Computed values

## SiOCH model surface of methylated a-SiO<sub>2</sub> (2.8 Si-CH<sub>3</sub>/nm², 1.4 OH/nm²), bis(ethylcyclopentadienyl)ruthenium adsorbed on a full inhibitor layer of pivalic acid (bound by tBuCOOH + OH* → C5H9O2* + H2O; 0.7 per nm²), 1.45 nm² supercell
rev-vdW-DF2//r2SCAN+rVV10 results
remark: not checked against measurements; one patch of a glass that a learned potential made; the slab may have a lower form
adsorption energy of the intact molecule, negative when bound: -0.69 eV